Computed values

[PBEsol on HSE06 bands + spin-orbit coupling] Sc₂GaN₃ [Immm]: mean mobility of electrons over crystal directions at 300 K = 199.2 cm2/V·s, electron mobility (strain-plane average, 300 K) = 152.5 cm2/V·s, out-of-plane component of the electron mobility μ_n under in-plane strain (300 K) = 292.7 cm2/V·s, p-type carrier mobility at 300 K (orientational average) = 99.86 cm2/V·s, mean mobility of holes parallel to the strained plane at 300 K = 92.12 cm2/V·s, hole mobility μ_h normal to the plane of strain at 300 K = 115.3 cm2/V·s
[SCAN+rVV10] ordered In₀.₂Al₀.₈Sb [I4̄] (remark: doubtful: it includes the strain energy of another functional's geometry): enthalpy of formation = -0.18 eV/atom